AlN(0001) with a full mixed monolayer on the first-layer Al atoms (75% NH2, 25% NH3), band of the Al-N stretch of NH3 bonded to Al (mixed with the motion of the slab's own bonds; wag of NH2 bonded to Al; 5 modes per cell), A_cell = 1.0 nm²; rev-vdW-DF2 (remark: not checked against measurements; the slab has an unscreened polarization field); infrared intensity (per cell, field normal to the surface) 4.1 km/mol
hydroxylated α-Al2O3(0001) surface with 15.3 bridging OH groups per nm², band of the Al-O stretch of OH bonded to two Al and Hf (one mode per cell) at the reacting site before the step O-H* + O-Hf(OH)3* → (O)2Hf(OH)2* + H2O (earlier: HfCl4 binds at O-H and loses Cl as HCl, then H2O replaces the grafted group's Cl with OH, releasing HCl (three times)), A_cell = 1.4 nm²; rev-vdW-DF2 (remark: not checked against measurements; less sure, as it couples to atoms that were held); infrared intensity (per cell, field normal to the surface) 1.5 km/mol
α-cristobalite SiO2(101) with 4.9 single silanols per nm², band of the O-H stretch of OH bonded to Si (the higher in wavenumber of 2 such; one mode per cell) at the reacting site after the step O-SiMe3* + Al2Me6 → O-Al2Me5* + SiMe4 (earlier: SiMe3(NMe2) binds at O-H and loses NMe2 as HNMe2), 1.6 nm² cell; r2SCAN+rVV10 (remark: not checked against measurements; the product may have lower forms); infrared intensity (per cell, field normal to the surface) 34 km/mol
clean Si(001)-(2×1) surface, band of the twist of GeH2 bonded to two Ge (one mode per cell) at the reacting site after the step Ge2H6(g) → Ge2H5* + H* (at neighbouring atoms of two dimers in one row (bare Si and bare Ge)), A_cell = 2.4 nm²; rev-vdW-DF2 (remark: not checked against measurements; the product may have lower forms); infrared intensity (per cell, field normal to the surface) 1.6 km/mol
a-InGaZnO4 (6.9 OH/nm²), band of the Ga-O stretch of O bonded to Ga and Si (one mode per cell) at the reacting site after the step O-Si(SiCl3)Cl2* + H2O → O-Si(SiCl3)Cl(OH)* + HCl (earlier: Si2Cl6 binds at O-H and loses Cl as HCl; SiCl3 = trichlorosilyl), A_cell = 1.2 nm²; r2SCAN+rVV10 (remark: not checked against measurements; one small patch, and a learned potential made the glass; the product may have lower forms); infrared intensity (per cell, field normal to the surface) 22 km/mol
clean (0001) surface of ruthenium, band of the C-C stretch of CH bonded to two C and Ru (mixed with the bend of CH bonded to two C and Ru; the 2nd highest in wavenumber of 5 such; 2 modes per cell) at the reacting site after the step RuCp2 → Ru(C5H5)* + C5H5*, A_cell = 1.0 nm²; GGA-PBEsol (remark: not checked against measurements; the product may have lower forms); infrared intensity (per cell, field normal to the surface) 0.0 km/mol
OH-covered monoclinic HfO2(-111) (2.3 terminal OH nm⁻², 2.3 bridging OH nm⁻²), band of the C-C stretch of CH3 bonded to C (2 modes per cell) at the reacting site after the step O-H* + AlEt3 → O-AlEt2* + C2H6, A_cell = 1.3 nm²; GGA-PBEsol (remark: not checked against measurements; the product may have lower forms); infrared intensity (per cell, field normal to the surface) 1.1 km/mol
β-Si3N4(10-10) (NH2: 4.5 nm⁻², NH: 4.5 nm⁻²), band of the scissor of NH2 bonded to Hf and Si (mixed with the scissor of NH2 bonded to Si; one mode per cell) at the reacting site after the step N-H* + HfCl4 → N-HfCl3* + HCl, A_cell = 1.3 nm²; GGA-PBEsol (remark: not checked against measurements; the product may have lower forms; rough, from few k-points); infrared intensity (per cell, summed over both in-plane directions) 7.8 km/mol
bare Ir(111), band of the antisymmetric Mo-Cl stretch of Cl bonded to Ir and Mo (one mode per cell) at the reacting site after the step MoOCl4 → MoOCl3* + Cl*, 1.0 nm² cell; rev-vdW-DF2 (remark: not checked against measurements; the product may have lower forms); infrared intensity (per cell, field normal to the surface) 0.0 km/mol
clean (110) surface of molybdenum, band of the Si-C stretch of CH3 bonded to Si (one mode per cell) at the reacting site after the step SiHMe3 → SiMe3* + H*, A_cell = 1.1 nm²; GGA-PBEsol (remark: not checked against measurements; the product may have lower forms); infrared intensity (per cell, field normal to the surface) 3.0 km/mol
clean Ge(001)-(2×1) surface, band of the bend of SiH bonded to two Cl and Ge (the lower in wavenumber of 2 such; one mode per cell) at the reacting site after the step SiH2Cl2(g) → SiHCl2* + H* (at the two atoms of one dimer (bare Ge and bare Ge)), A_cell = 2.6 nm²; r2SCAN+rVV10 (remark: not checked against measurements; the product may have lower forms); infrared intensity (per cell, field normal to the surface) 77 km/mol